First-principles data

Q: What does DFT-r2SCAN give for B4N2PSb in Cm (-3% biaxial strain in the (100) plane)?
A: The density of states within about 0.2 eV of the Fermi level is 0.091 states/eV per atom.

Q: What does DFT (LDA) give for RbZrBr3 in P63/mmc?
A: The density of states within about 0.2 eV of the Fermi level is 0.550 states/eV per atom.

Q: What does DFT-PBEsol give for NpF4 (neptunium fluoride) in I41/amd (remark: doubtful)?
A: The density of states within about 0.2 eV of the Fermi level is 1.277 states/eV per atom and the spin polarisation near the Fermi level is 100 %.

Task: estimate the r²SCAN+D3(BJ) result for HfSSe2TeTi in Pm (sheared by +2.25% between the [001] and [010] axes) (remark: doubtful: the cells may differ in a second way, such as a distortion that only some of them made, so their differences needn't come from the stated change).
Answer: density of states within about 0.2 eV of the Fermi level 0.086 states/eV per atom and energy relative to the unstrained cell 0.918 meV/atom